Calculated properties

At the r²SCAN level, Sc2CoCGe (C2/m) shows an average nearest-neighbor distance at the 9-coordinate C site of 2.442 angstrom.